[r²SCAN] Ir5MnMg2B2 in P4/mbm, Cu incorporated on the Ir sublattice (4-fold site), 1 of 20 replaced (remark: not the ground state): average DOS within approximately ±0.4 eV of the Fermi level = 0.337 states/eV per atom, near-E_F spin polarization = 23.16 %, largest local spin magnetic moment μ_spin = 3.591 Bohr magnetons